{"formula": "MgSe2", "sg": "No. 12", "xc": "PET-OMat-S (machine-learned potential)", "V/N [Å³ per atom]": 25.2}